r²SCAN+rVV10 run on Ti2SiO6 in Pnma finished: calculated E_gap = 3.3 eV